Computed values

- MnGaSr2O5F (space group Pmmm): PET-OMat-S (machine-learned potential) (remark: not the ground state) average volume per atom 12.1 Å^3/atom
- VGeSi (space group I4mm): PET-OMat-S (machine-learned potential) average volume per atom 13.9 Å^3/atom